First-principles data

formula	case	method	remark	result
Ge(100)-(2×1) surface with every surface dimer terminated by one H per atom	etch step (*Ge)2(*GeH)GeH + H2O(g) → (*Ge)(*GeH)GeH(OH) + *GeH (H2O breaking the Ge-Ge back bond), 1.28 nm^2 surface supercell	r2SCAN+rVV10	-	d(Ge–O) of the new bond in the product 1.79 Å; d(Ge–H) of the new bond in the product 1.54 Å
OH-terminated amorphous SiO2 (4.1 OH nm⁻²)	reaction O-H* + GeCl4 → O-GeCl3* + HCl, simulation cell cross-section 1.45 nm²	r2SCAN+rVV10	one patch of a glass that a learned potential made; the slab has a lower form	newly formed Ge-O bond length in the product 1.76 Å; newly formed H-O bond length in the product 0.97 Å